Calculated properties

* Sc₄Ga₄O₁₁ [P1]: AMSET without the carriers' screening of phonons (r2SCAN's bands fitted to HSE06's, with spin-orbit coupling) POP share of the total electron scattering rate at 900 K (pure crystal) 92 %, best-to-worst-axis S²σ ratio at 900 K from AMSET, at the electron concentration that maximizes the best-axis S²σ 41.1, n-type PF_max at 900 K (AMSET, best axis) 6.9 μW/(cm K²), n-type electrical conductivity from AMSET at a carrier density of 10¹⁹ cm⁻³ and T = 900 K 3 S/cm, electron drift mobility μ computed using AMSET at a carrier density of 10¹⁹ cm⁻³ and 900 K 2 cm²/(V s)
* calcium ferrite-type SrIn₂O₄: AMSET without the carriers' screening of phonons (r2SCAN's bands fitted to HSE06's, with spin-orbit coupling) POP share of the total electron scattering rate at 900 K (pure crystal) 99 %, best-to-worst-axis S²σ ratio at 900 K from AMSET, at the electron concentration that maximizes the best-axis S²σ 1.1, n-type PF_max at 900 K (AMSET, best axis) 2.7 μW/(cm K²), n-type electrical conductivity from AMSET at a carrier density of 10¹⁹ cm⁻³ and T = 900 K 24 S/cm, electron drift mobility μ computed using AMSET at a carrier density of 10¹⁹ cm⁻³ and 900 K 15 cm²/(V s)
* ZrS₂ [P-3m1]: AMSET without the carriers' screening of phonons (r2SCAN's bands fitted to HSE06's, with spin-orbit coupling) POP share of the total electron scattering rate at 900 K (pure crystal) 94 %, best-to-worst-axis S²σ ratio at 900 K from AMSET, at the electron concentration that maximizes the best-axis S²σ 29.2, n-type PF_max at 900 K (AMSET, best axis) 34.9 μW/(cm K²), n-type electrical conductivity from AMSET at a carrier density of 10¹⁹ cm⁻³ and T = 900 K 9 S/cm, electron drift mobility μ computed using AMSET at a carrier density of 10¹⁹ cm⁻³ and 900 K 5 cm²/(V s)
* Sr₂GeO₄ [P2₁/c]: AMSET without the carriers' screening of phonons (r2SCAN's bands fitted to HSE06's, with spin-orbit coupling) POP share of the total electron scattering rate at 900 K (pure crystal) 99 %, best-to-worst-axis S²σ ratio at 900 K from AMSET, at the electron concentration that maximizes the best-axis S²σ 1.1, n-type PF_max at 900 K (AMSET, best axis) 1.9 μW/(cm K²), n-type electrical conductivity from AMSET at a carrier density of 10¹⁹ cm⁻³ and T = 900 K 9 S/cm, electron drift mobility μ computed using AMSET at a carrier density of 10¹⁹ cm⁻³ and 900 K 6 cm²/(V s)
* HgIn₂S₄ thiospinel: AMSET without the carriers' screening of phonons (r2SCAN's bands fitted to HSE06's, with spin-orbit coupling) POP share of the total electron scattering rate at 900 K (pure crystal) 97 %, best-to-worst-axis S²σ ratio at 900 K from AMSET, at the electron concentration that maximizes the best-axis S²σ 1.0, n-type PF_max at 900 K (AMSET, best axis) 3.8 μW/(cm K²), n-type electrical conductivity from AMSET at a carrier density of 10¹⁹ cm⁻³ and T = 900 K 114 S/cm, electron drift mobility μ computed using AMSET at a carrier density of 10¹⁹ cm⁻³ and 900 K 71 cm²/(V s)
* PbSiO₃ [R-3]: AMSET without the carriers' screening of phonons (r2SCAN's bands fitted to HSE06's, with spin-orbit coupling) POP share of the total electron scattering rate at 900 K (pure crystal) 83 %, best-to-worst-axis S²σ ratio at 900 K from AMSET, at the electron concentration that maximizes the best-axis S²σ 2.6, n-type PF_max at 900 K (AMSET, best axis) 8.3 μW/(cm K²), n-type electrical conductivity from AMSET at a carrier density of 10¹⁹ cm⁻³ and T = 900 K 4 S/cm, electron drift mobility μ computed using AMSET at a carrier density of 10¹⁹ cm⁻³ and 900 K 3 cm²/(V s)
* MgZn₃Se₄ [I-42m]: AMSET without the carriers' screening of phonons (r2SCAN's bands fitted to HSE06's, with spin-orbit coupling) POP share of the total electron scattering rate at 900 K (pure crystal) 96 %, best-to-worst-axis S²σ ratio at 900 K from AMSET, at the electron concentration that maximizes the best-axis S²σ 1.0, n-type PF_max at 900 K (AMSET, best axis) 4.6 μW/(cm K²), n-type electrical conductivity from AMSET at a carrier density of 10¹⁹ cm⁻³ and T = 900 K 90 S/cm, electron drift mobility μ computed using AMSET at a carrier density of 10¹⁹ cm⁻³ and 900 K 56 cm²/(V s)
* MgSnP₂ [I-42d]: AMSET without the carriers' screening of phonons (r2SCAN's bands fitted to HSE06's, with spin-orbit coupling) POP share of the total electron scattering rate at 900 K (pure crystal) 92 %, best-to-worst-axis S²σ ratio at 900 K from AMSET, at the electron concentration that maximizes the best-axis S²σ 1.8, n-type PF_max at 900 K (AMSET, best axis) 44.9 μW/(cm K²), n-type electrical conductivity from AMSET at a carrier density of 10¹⁹ cm⁻³ and T = 900 K 83 S/cm, electron drift mobility μ computed using AMSET at a carrier density of 10¹⁹ cm⁻³ and 900 K 52 cm²/(V s)
* Sc₃GaO₆ [R-3]: AMSET without the carriers' screening of phonons (r2SCAN's bands fitted to HSE06's, with spin-orbit coupling) POP share of the total electron scattering rate at 900 K (pure crystal) 96 %, best-to-worst-axis S²σ ratio at 900 K from AMSET, at the electron concentration that maximizes the best-axis S²σ 1.2, n-type PF_max at 900 K (AMSET, best axis) 3.1 μW/(cm K²), n-type electrical conductivity from AMSET at a carrier density of 10¹⁹ cm⁻³ and T = 900 K 1 S/cm, electron drift mobility μ computed using AMSET at a carrier density of 10¹⁹ cm⁻³ and 900 K 1 cm²/(V s)
* Li2CdO2 [P-3m1]: AMSET without the carriers' screening of phonons (r2SCAN's bands fitted to HSE06's, with spin-orbit coupling) POP share of the total electron scattering rate at 900 K (pure crystal) 99 %, best-to-worst-axis S²σ ratio at 900 K from AMSET, at the electron concentration that maximizes the best-axis S²σ 1.1, n-type PF_max at 900 K (AMSET, best axis) 2.4 μW/(cm K²), n-type electrical conductivity from AMSET at a carrier density of 10¹⁹ cm⁻³ and T = 900 K 13 S/cm, electron drift mobility μ computed using AMSET at a carrier density of 10¹⁹ cm⁻³ and 900 K 8 cm²/(V s)
* Cu2Cd3(PO4)4 [P1]: AMSET without the carriers' screening of phonons (r2SCAN's bands fitted to HSE06's, with spin-orbit coupling) POP share of the total electron scattering rate at 900 K (pure crystal) 92 %, best-to-worst-axis S²σ ratio at 900 K from AMSET, at the electron concentration that maximizes the best-axis S²σ 23.5, n-type PF_max at 900 K (AMSET, best axis) 0.4 μW/(cm K²), n-type electrical conductivity from AMSET at a carrier density of 10¹⁹ cm⁻³ and T = 900 K 0.00 S/cm, electron drift mobility μ computed using AMSET at a carrier density of 10¹⁹ cm⁻³ and 900 K 0.0 cm²/(V s)
* BiZrO₄ [P-1]: AMSET without the carriers' screening of phonons (r2SCAN's bands fitted to HSE06's, with spin-orbit coupling) POP share of the total electron scattering rate at 900 K (pure crystal) 97 %, best-to-worst-axis S²σ ratio at 900 K from AMSET, at the electron concentration that maximizes the best-axis S²σ 1.9, n-type PF_max at 900 K (AMSET, best axis) 1.9 μW/(cm K²), n-type electrical conductivity from AMSET at a carrier density of 10¹⁹ cm⁻³ and T = 900 K 3 S/cm, electron drift mobility μ computed using AMSET at a carrier density of 10¹⁹ cm⁻³ and 900 K 2 cm²/(V s)
* Y₄Ga₄O₁₁ [P1]: AMSET without the carriers' screening of phonons (r2SCAN's bands fitted to HSE06's, with spin-orbit coupling) POP share of the total electron scattering rate at 900 K (pure crystal) 97 %, best-to-worst-axis S²σ ratio at 900 K from AMSET, at the electron concentration that maximizes the best-axis S²σ 101.2, n-type PF_max at 900 K (AMSET, best axis) 7.0 μW/(cm K²), n-type electrical conductivity from AMSET at a carrier density of 10¹⁹ cm⁻³ and T = 900 K 5 S/cm, electron drift mobility μ computed using AMSET at a carrier density of 10¹⁹ cm⁻³ and 900 K 3 cm²/(V s)
* ilmenite-type CuVO₃ [R-3]: AMSET without the carriers' screening of phonons (r2SCAN's bands fitted to HSE06's, with spin-orbit coupling) POP share of the total electron scattering rate at 900 K (pure crystal) 87 %, best-to-worst-axis S²σ ratio at 900 K from AMSET, at the electron concentration that maximizes the best-axis S²σ 2.3, n-type PF_max at 900 K (AMSET, best axis) 17.2 μW/(cm K²), n-type electrical conductivity from AMSET at a carrier density of 10¹⁹ cm⁻³ and T = 900 K 3 S/cm, electron drift mobility μ computed using AMSET at a carrier density of 10¹⁹ cm⁻³ and 900 K 2 cm²/(V s)
* Ba₃SrMo₄O₁₆ [P1]: AMSET without the carriers' screening of phonons (r2SCAN's bands fitted to HSE06's, with spin-orbit coupling) POP share of the total electron scattering rate at 900 K (pure crystal) 98 %, best-to-worst-axis S²σ ratio at 900 K from AMSET, at the electron concentration that maximizes the best-axis S²σ 2.8, n-type PF_max at 900 K (AMSET, best axis) 0.5 μW/(cm K²), n-type electrical conductivity from AMSET at a carrier density of 10¹⁹ cm⁻³ and T = 900 K 0.00 S/cm, electron drift mobility μ computed using AMSET at a carrier density of 10¹⁹ cm⁻³ and 900 K 0.0 cm²/(V s)
* ilmenite-type ZnSnO₃: AMSET without the carriers' screening of phonons (r2SCAN's bands fitted to HSE06's, with spin-orbit coupling) POP share of the total electron scattering rate at 900 K (pure crystal) 99 %, best-to-worst-axis S²σ ratio at 900 K from AMSET, at the electron concentration that maximizes the best-axis S²σ 1.1, n-type PF_max at 900 K (AMSET, best axis) 2.7 μW/(cm K²), n-type electrical conductivity from AMSET at a carrier density of 10¹⁹ cm⁻³ and T = 900 K 31 S/cm, electron drift mobility μ computed using AMSET at a carrier density of 10¹⁹ cm⁻³ and 900 K 19 cm²/(V s)